crystal	symmetry	case	functional	remark	result	experimental value
TaZr<sub>4</sub>N<sub>4</sub>	I4/m, no. 87	neutral v<sub>Zr</sub>, 36 atoms per supercell, pure elements as reference	MACE-MPA-0 (machine-learned potential)	-	formation energy 3.00 eV	-
Mg2LaPd	Cmcm	-	GGA-PBEsol	-	calculated band gap 0.00 eV	-
CrB-type YGe(100) slab	Cmcm, no. 63	8.5 Å thin film	PBEsol+D3(BJ)	-	calculated band gap 0.00 eV	bulk YGe (Cmcm): band gap 0 eV (metallic, no gap)
W<sub>2</sub>Ta	P2<sub>1</sub>/m, no. 11	-	r2SCAN+rVV10	-	volume 16.4 Å³/atom	-
Ga<sub>3</sub>Cu<sub>4</sub>ScO<sub>8</sub>	P2/m, no. 10	Al<sub>Ga</sub> (site 3 of 3), substitution level 1/6	r²SCAN	-	substitution energy -2.87 eV	-
CuAu<sub>2</sub>Ag<sub>7</sub>	Pm, no. 6	-	PET-OMat-S (machine-learned potential)	-	shear modulus (Hill average) 20.23 GPa; Young's modulus (Hill average) 56.75 GPa; highest zone-centre vibration of the computed cell 172.1 cm⁻¹; Poisson's ratio (Hill average) 0.403; longitudinal speed of sound in a polycrystal 3.263 km/s; transverse speed of sound in a polycrystal 1.318 km/s	-
Sr2Pd	Pnma	(001) surface, 19.3 Å film	LDA	-	work function 1.30 eV	-
AuPdPtTi(100) slab	I-4m2, no. 119	5.9 Å thin film	r2SCAN+SOC	-	work function 4.69 eV	-
Pt<sub>5</sub>Rh<sub>6</sub>Ta	Cmmm, no. 65	Ag<sub>Pt</sub> (site 2 of 3), substitution level 1/15	r²SCAN	-	lattice constant a 3.890 Å; lattice constant b 11.66 Å; lattice constant c 7.756 Å; mean distance from the doped site to its 12 nearest neighbours 2.759 Å; change in volume per atom 0.255 %	-
Al<sub>2</sub>WTi<sub>3</sub>C<sub>2</sub>	P3m1, no. 156	-	AM05	-	density of states within about 0.4 eV of the Fermi level 0.389 states/eV per atom	-
Cr3MnGa2	P4mm	Ge substituting for Ga (next to 6 Cr, 4 Ga and 4 Mn), 1 in 8	GGA-PBEsol	-	substitution energy 0.09 eV	-
Al<sub>5</sub>NbTi<sub>2</sub>(100) slab	I4/mmm, no. 139	7.8 Å thin film	r²SCAN	-	work function 4.27 eV	-
Co2Pt2NiAl	P4mm	(110) surface, 3.8 Å film	r²SCAN	-	work function 4.94 eV	-
PdNb<sub>2</sub>(100) slab	Fmmm, no. 69	7.2 Å thin film	vdW-DF2	doubtful: it includes the strain energy of another functional's geometry	surface energy 1.86 J/m2	-
La2Pd4Ga3Al	C222	Cu substituting for Pd (site 1 of 3), 1 in 12	r²SCAN	-	lattice constant a 6.195 Å; lattice constant b 6.235 Å; lattice constant c 10.11 Å; mean distance from the doped site to its 4 nearest neighbours 2.443 Å; change in volume per atom -0.485 %	-
Ni<sub>3</sub>Pt<sub>3</sub>Fe(11-20) slab	R3m, no. 160	5.3 Å thin film	EAM (force field)	-	surface energy 2.38 J/m2	-
Al<sub>4</sub>CuAg	P3m1, no. 156	-	r²SCAN	-	density of states within about 0.4 eV of the Fermi level 0.301 states/eV per atom	-
BaCuBiAs	P4/nmm	-	HSE	-	density of states within about 0.4 eV of the Fermi level 0.431 states/eV per atom	-
Hf3Ti2In	-	(010) film, about 13 Å thick ({110} on the underlying tetragonal axes), with Mn for the outermost Ti	GGA-PBEsol	-	mean distance to the nearest neighbour 2.882 Å; height between the outermost atoms 10.94 Å; distance from a replaced site to the nearest atom of the rest of the film 2.762 Å	-
Pb<sub>6</sub>S<sub>5</sub>Te	C2/m, no. 12	-	GGA-PBEsol	doubtful: the gap is so narrow that the bands may be inverted	electron effective mass 0.12 m_e	-
Y<sub>6</sub>SiS<sub>5</sub>	C2/m, no. 12	-	r²SCAN	-	lattice constant a 6.847 Å; lattice constant b 11.87 Å; lattice constant c 6.854 Å; β of the conventional cell 109.4 °	-
BeGeAs2	I-42d	-	HSE	-	calculated smallest direct gap 1.697 eV	-
AgRaPoF(101) slab	P4/nmm, no. 129	8.4 Å thin film	r²SCAN	-	electron affinity 1.87 eV	-
Ca3Zn2Ga9	C2/m	Zr substituting for Ca (12-fold site), 1 in 6	GGA-PBEsol	-	density of states within about 0.4 eV of the Fermi level 0.314 states/eV per atom	-
Fe2PdNi2	P4/mbm	(100) surface, 10.1 Å film	GGA-PBEsol	-	surface energy 2.23 J/m2	-
Al<sub>2</sub>Ga<sub>2</sub>InP<sub>5</sub>	I-4m2, no. 119	Sn<sub>Ga</sub>, substitution level 1/6	optB88-vdW	doubtful: it includes the strain energy of another functional's geometry	substitution energy 1.75 eV	-
MnFe2CoNi2	P4/mmm	(110) surface, 3.4 Å film	SOGGA	-	magnetic moment 2.08 μB/atom	-
GaNi<sub>4</sub>Sr<sub>2</sub>Ge	P2<sub>1</sub>/m, no. 11	-	BEEF-vdW	-	calculated band gap 0.00 eV	-
CuKH<sub>2</sub>(110) slab	C2/m, no. 12	12.5 Å thin film	MACE-MPA-0 (machine-learned potential)	doubtful	surface energy 0.44 J/m2	-
Ag<sub>5</sub>Zr<sub>3</sub>	P4/mmm, no. 123	-	HISS	-	density of states within about 0.2 eV of the Fermi level 0.446 states/eV per atom	-
CoRb<sub>3</sub>H<sub>6</sub>	Fm-3m, no. 225	-	GGA-PBEsol	without LO-TO splitting	highest zone-center phonon 1837 cm-1	-
ZrY<sub>4</sub>Si<sub>3</sub>	P-31m, no. 162	Nb<sub>Zr</sub>, substitution level 1/4	LDA	-	density of states within about 0.4 eV of the Fermi level 0.793 states/eV per atom	-